CdMg₅S₄Te₂ (space group P3m1) by SCAN (remark: doubtful: it includes the strain energy of another functional's geometry) → E_f -1.24 eV per atom
potassium bismuth disulfide (KBiS₂) (space group P3̄m1) by GGA-PBEsol → E_f -0.81 eV per atom
BaMgTe2 (space group R3m) by rev-vdW-DF2 (remark: doubtful: it includes the strain energy of another functional's geometry) → E_f -1.26 eV per atom
La₂PdCuAl₄ (space group Amm2) by GGA-PBEsol → E_f -0.58 eV per atom
Co₅Al₃ (space group Im3̄m) by r²SCAN+rVV10 → E_f -0.40 eV per atom
SiGe₄C (space group P3m1) by GAM → E_f 0.48 eV per atom
ordered Cd₀.₂₅Hg₀.₂₅Zn₀.₅S (space group I4̄2m) by WC → E_f -0.61 eV per atom
K₃F₂Cl (space group P3̄m1) by r²SCAN → E_f -2.67 eV per atom
LaPdGa₂Si (space group I4mm) by optB88-vdW → E_f -0.70 eV per atom
Ag₁₀CoNi (space group I4/mmm) by GGA-PBEsol → E_f 0.15 eV per atom
Fr2KBiH2F4 (space group I4/mmm) by r²SCAN+D4 → E_f -1.89 eV per atom
Ag₂HgGeSSe₃ (space group Cm) by PET-OMAD-S (machine-learned potential) → E_f -0.19 eV per atom
ordered GaP₀.₆Sb₀.₄ (space group Imm2) by r²SCAN+D3(BJ)-ATM (remark: doubtful: it includes the strain energy of another functional's geometry) → E_f -0.35 eV per atom
CaMg₅Ge₂O₂ (space group Imm2) by GGA-PBEsol → E_f -1.19 eV per atom
TaVNb₂W₂C₆ (space group Amm2) by HSE → E_f -0.33 eV per atom
ordered MgAl₀.₇₅Ga₀.₂₅AsO (space group P1) by GGA-PBEsol → E_f -1.41 eV per atom
Mg₂NiAu₄ (space group I4/mmm) by GGA-PBEsol → E_f -0.34 eV per atom
Mg3HgTe4 (space group Pm) by DFT-LDA (remark: doubtful: it includes the strain energy of another functional's geometry) → E_f -0.65 eV per atom
Ti₃W₃Ge₂Si (space group P6̄2m) by DFT-LDA → E_f -0.45 eV per atom
HfGeN2O (space group I4mm) by GGA-PBEsol → E_f -1.19 eV per atom
K₂PtS₂ (space group Immm) by HSE → E_f -1.09 eV per atom
YLuCuO2 (space group I4mm) by MACE-MPA-0 (machine-learned potential) → E_f -2.35 eV per atom
InCuHfSe₃ (space group Cmcm) by PET-OMAD-S (machine-learned potential) → E_f -0.81 eV per atom
TaNi₂Si₃ (space group P4̄m2) by DFT-LDA (remark: doubtful: it includes the strain energy of another functional's geometry) → E_f -0.39 eV per atom